Task: estimate the PBEsol result for monoclinic HgSe<sub>2</sub>Te<sub>2</sub>Zn<sub>3</sub> [#6].
Answer: formation energy per atom -0.42 eV per atom

Q: What does PBEsol give for an ultrathin sheet of O<sub>4</sub>Sn<sub>3</sub>Sr (remark: doubtful)?
A: The CBM depth below vacuum is 1.32 eV.

Q: What does r2SCAN give for KLaZr2O6 [Pmm2]?
A: The theoretical minimum vertical band gap is 4.098 eV.

Task: estimate the PBE result for trigonal LaO<sub>3</sub>Ti [#164] (at a pressure of 10 GPa).
Answer: cell length a 3.645 Å, cell length c 10.75 Å, ρ 6.301 g/cm3, mean nearest-neighbour distance 2.149 Å, min. Ti–1NN distance 1.929 Å and longest center-to-vertex distance in the Ti coordination polyhedron 2.120 Å

Q: What does PBE give for trigonal AlAs<sub>3</sub>Ga<sub>2</sub> [#156]?
A: The orientationally averaged effective hole mass (harmonic average) is 0.108 m₀.

Task: estimate the PBE result for trigonal MgO<sub>4</sub>Zn<sub>3</sub> [#156].
Answer: orientationally averaged effective hole mass (harmonic average) 0.662 m₀

Task: estimate the PBE result for rhombohedral B<sub>2</sub>TaW [#166].
Answer: formation energy per atom -0.43 eV per atom

Q: What does LAK give for SnSi3O8 [P-4m2] (remark: doubtful)?
A: The orientationally averaged effective hole mass (harmonic average) is 2.322 m₀.